DFT-PBE predicts that Ca1 Cu2 O2 (I41/amd, tetragonal) (+0.75% shear, axes [110] and [001]) (remark: doubtful: the cell may not be fully relaxed) has a shortest distance from Ca to its first shell of neighbours of 2.270 Å and a longest distance from Ca to its first shell of neighbours of 2.270 Å.